Formula; System; Theory; Remark; Result
thermal ALD of RuAl on Al-terminated RuAl(100) from Ru(acac)2(CO)2, then AlH(CH3)2; doses: 10 Pa for 2 s then 100 Pa for 10 s, with 5 s purges, acac: acetylacetonate; a mean-field microkinetic model on rev-vdW-DF2 (worse than guessing on published processes); "this model missed its lab check; the model has no sink for the precursor's carbon, so any that stays limits growth; some by-products' volatility is assumed; the cycles deposit an excess of the co-reactant's metal, with solid Al2O3 favoured; the co-reactant alone keeps depositing its own metal"; "net GPC (Al, 300 °C) 9.1 atoms/nm²; net GPC (Ru, 300 °C) 0.00 atoms/nm²"
thermal ALD cycle TiCl₄ → purge → Al(CH₃)₃ → purge for Al₃Ti on the Al-terminated (110) surface of Al₃Ti; doses: 10 Pa for 2 s then 100 Pa for 10 s, with 5 s purges; a mean-field microkinetic model on RPBE//rev-vdW-DF2 (worse than guessing on published processes); "this model missed its lab check; saturation is unsure, as dense layers rebuild the surface; etching, with solid TiC favoured; that may be false, as this functional puts deposition too far uphill; the amount may depend on the film's assumed reach; etching may be this functional's error"; "net GPC (Al, 200 °C) -8.6 atoms/nm²; net GPC (Ti, 200 °C) -2.9 atoms/nm²"
thermal ALD of CoAl on Al/Co-terminated CoAl(110) from Co(EtCp)2, then AlH(CH3)2; doses: 10 Pa for 2 s then 100 Pa for 10 s, with 5 s purges; a mean-field microkinetic model on r2SCAN+rVV10//rev-vdW-DF2 (worse than guessing on published processes); "this model missed its lab check; the model has no sink for the precursor's carbon, so any that stays limits growth; the slab's lower magnetic state isn't used; no growth of CoAl, with solid C favoured; that may be false, as this functional puts deposition too far uphill; not yet steady"; "net GPC (Al, 100 °C) 0.00 atoms/nm²; net GPC (Co, 100 °C) 0.00 atoms/nm²"